| Compound | Space group | System | Functional | Remark | Result |
|---|---|---|---|---|---|
| YSc2N3 | Immm | at 2 GPa | r2SCAN | - | softest optical mode frequency at q = 0 (negative if unstable) 172.8 cm⁻¹ |
| MoCoB | Pnma | +1% biaxial strain in the (010) plane | LAK | - | DOS near E_F (about ±0.4 eV) 0.475 states/eV per atom |
| SnGe2O6 | C2 | - | PBEsol | doubtful | shortest O–neighbor distance in the first coordination shell 1.761 Å |
| KCuVN2 | P-4m2 | -1.5% biaxial strain in the (001) plane, other dimensions held | LDA | doubtful | spin polarization around the Fermi energy -4.99 %; maximum local spin moment 0.124 μB |